First-principles data

| Crystal | Case | Theory | Remark | Energy change on moving the solute from a substitutional site in bulk W to its most stable site on either fracture surface [eV] |
|---|---|---|---|---|
| F at the Σ13 (510) symmetric tilt grain boundary about [001] in bcc W | one solute atom per 0.77 nm² | DFT-r2SCAN | not checked against measurements; the fracture surfaces are metastable | -7.24 |